Simulation summary

Crystal  Space group  System  Theory  Remark  Result
MgLa<sub>2</sub>SiO<sub>6</sub>  I4/m, #87  -  MACE-MPA-0 (machine-learned potential)  -  energy of formation -3.30 eV per atom
Au<sub>5</sub>AgZn<sub>4</sub>  P4/mmm, #123  Sn<sub>Zn</sub> (8-fold site), 1/16 substitution  r²SCAN+rVV10  -  density of states within about 0.4 eV of the Fermi level 0.246 states/eV per atom
Pt2S3Se  P21/m  sheet, 2 layers  rev-vdW-DF2  -  calculated smallest direct gap 0.966 eV
HfZrCTe  P-3m1, #164  neutral Te<sub>Hf</sub>, simulation box of 32 atoms  OFR2  -  density of states within about 0.4 eV of the Fermi level 0.289 states/eV per atom
Co<sub>8</sub>Al  I4/mmm, #139  -  EAM (force field)  -  elastic constant C44 80.70 GPa; Poisson's ratio (Hill average) 0.352; longitudinal speed of sound in a polycrystal 5.292 km/s; transverse speed of sound in a polycrystal 2.529 km/s; elastic Debye temperature 373.2 K
TiCo<sub>6</sub>Al<sub>5</sub>  Cmmm, #65  (010) facet, 18.1 Å thick film  DFT (r2SCAN)  -  mean distance to the nearest neighbour 2.427 Å; distance between the film's outermost nuclei 16.29 Å; shortest distance between two atoms 2.350 Å
In<sub>2</sub>BiS  Fddd, #70  -  r²SCAN+rVV10  -  density of states within about 0.4 eV of the Fermi level 0.291 states/eV per atom
AgCuAl<sub>3</sub>  I4mm, #107  neutral Cu<sub>Ag</sub>, simulation box of 45 atoms  SCAN  doubtful  density of states within about 0.4 eV of the Fermi level 0.313 states/eV per atom